Calculated properties

Task: estimate the DFT-HSE06 result for AlGa4N2P3 in #160 (pressurized to 10 GPa).
Answer: theoretical Eg 0.00 eV